Computed values

When In6 Mg2 Sr1 (Immm, no. 71) is calculated with DFT-r2SCAN, the density of electronic states at ε<sub>F</sub> is 0.32 per eV per atom.

When SrLaRu2Si2 (P4mm) is calculated with DFT-r2SCAN, the density of electronic states at ε<sub>F</sub> is 0.60 per eV per atom.

When As1 Bi1 Sc2 Zr2 (I4mm, no. 107) is calculated with DFT-r2SCAN, the density of electronic states at ε<sub>F</sub> is 1.00 per eV per atom.

We ran DFT-r2SCAN on Ti4Sb2AsP (P-3m1) and found that its density of electronic states at ε<sub>F</sub> is 0.36 per eV per atom.

When Sc2IrPdAl4 (Amm2) is calculated with DFT-r2SCAN, the density of electronic states at ε<sub>F</sub> is 0.53 per eV per atom.

When Ca2 H6 Pd1 (I4/mmm, no. 139) is calculated with DFT-r2SCAN, the density of electronic states at ε<sub>F</sub> is 0.067 per eV per atom.

When Al8 Cu4 Mg1 (I4/mmm, no. 139) is calculated with DFT-r2SCAN, the density of electronic states at ε<sub>F</sub> is 0.23 per eV per atom.

We ran DFT-r2SCAN on Al1 Ni6 Sc2 (P-3m1, no. 164) and found that its density of electronic states at ε<sub>F</sub> is 0.55 per eV per atom.

We ran DFT-r2SCAN on Na3Ag4F8 (C2/m) and found that its density of electronic states at ε<sub>F</sub> is 0.51 per eV per atom.

When CeNiAl4 (Cmcm) is calculated with DFT-r2SCAN, the density of electronic states at ε<sub>F</sub> is 0.53 per eV per atom.

When Au8 Ge2 In3 (C2/m, no. 12) is calculated with DFT-r2SCAN, the density of electronic states at ε<sub>F</sub> is 0.28 per eV per atom.

When SrMgPd5P2 (P4/mmm) is calculated with DFT-r2SCAN, the density of electronic states at ε<sub>F</sub> is 0.26 per eV per atom.